Crystal	Space group	Case	Method	Remark	Vacuum work function [eV]
tetragonal intermetallic WPd₃(1 0 0) surface	I4/mmm	thickness t = 5.8 Å	TM	-	4.81
Bi₂Sb₂STe₅	-	neutral Bi vacancy (next to 2 S and 4 Te) in a sheet, 20 atoms/cell	r2SCAN+D3(BJ)	doubtful: the cell, or its vacuum, may be too small for this result	5.30